DFT results

With r2SCAN+rVV10, we obtain for the reaction [C3H4F3S]* + Hf(NMe2)4 → NMe2* + [C3H4F3S]Hf(NMe2)3 (Hf(NMe2)4 = tetrakis(dimethylamido)hafnium) at a full inhibitor layer of CF3C2H4SH (bound by CF3C2H4SH → C3H4SF3* + ½ H2; 6.1 per nm²), less one molecule per cell, on clean (110) surface of tungsten (1.48 nm² cell) (remark: not checked against measurements; an inhibitor lifts off the surface, over an unknown barrier; from a constrained structure, not a true saddle; the reference layer relaxed to a lower form) a transition-state energy (relative to the separated reactants) of 6.45 eV and an activation barrier (from the adsorbed state) of 7.08 eV.